Computed values

As measured, GeSe2 (amorphous) has an optical gap of 2.18 eV (298 K, Tauc gap). According to PBEsol0, GeSe2 (space group P41212) has a computed band gap of 2.62 eV.